Simulation summary

We ran M05 on Ta replacing U (Ta_U) in Cs2US4 [#139] (substitution level 1/5) (remark: doubtful) and found that its net spin magnetic moment per cell is 1 Bohr magnetons.

When a neutral Cu vacancy (V_Cu) in L21 HfCu2Al (pure-element reservoirs, 32-atom supercell) is calculated with r²SCAN, the E_form is 0.66 eV.